Calculated properties

stepped H-covered Si(001)-(2×1) with SB steps of the rebonded type, reaction SnH4(g) + H* → SnH3* + H2(g) (exchange with a surface group; the two bonds swap partners) at a surface Si atom that is rebonded to a step, 4.73 nm² slab cell / RPBE//r²SCAN+rVV10 (remark: not checked against measurements; a lower path may exist) / Ea from the adsorbed state 2.10 eV / transition-state energy relative to the separated reactants 2.25 eV / Ea,rev (from adsorbed products) 2.49 eV / effective energy barrier including the desorption step (largest climb from any state to any later state) 2.25 eV
(100)-(2×1) Si₀.₅Ge₀.₅ with one Cl on each dimer atom, etch step (*Si)SiCl3 → *SiCl + SiCl2(g) (SiCl2 leaving; once the site has reacted with 2 Cl2), lateral cell area of 1.22 nm² / RPBE//r²SCAN+rVV10 (remark: r2SCAN+rVV10 missed its lab check on barriers; includes the strain of a crowded layer; one random arrangement of the alloy) / reaction barrier 0.52 eV / reverse activation barrier relative to the adsorbed products 0.50 eV
amorphous SiO₂ with a methylated surface, used as a model of SiOCH, having 2.8 Si-CH₃ and 1.4 OH per square nanometer, reaction OH* + nPrCOOH → C4H7O2* + H2O (nPrCOOH = butanoic acid), lateral cell area: 1.45 nm² / r²SCAN+rVV10 (remark: this method missed its lab check on barriers; one patch of a glass that a learned potential made; the slab may have a lower form) / activation barrier relative to the adsorbed state 0.82 eV / transition-state energy relative to the separated reactants -0.15 eV